Computed values

PET-OMat, anharmonic (SCPH), on a structure that the potential relaxed and DFT didn't run on BeNi7Sn8(BO3)16 (space group R-3, #148), temperature: 300 finished: lowest static mode wavenumber in the superlattice at room temperature from SCPH using a machine-learned force field = -128 cm-1, lowest cell-doubling ω_static (SCPH, 300 K, MLIP) = -128 cm-1, static-limit frequency of the softest q = 0 optical phonon (if polar) at room temperature from SCPH with a machine-learned force field = -121 cm-1, lattice anharmonicity σ for thermal plus zero-point displacements at room temperature by SCPH with a machine-learning force field = 0.25, anharmonicity measure σ^A at room temperature without zero-point motion (SCPH, machine-learned potential) = 0.24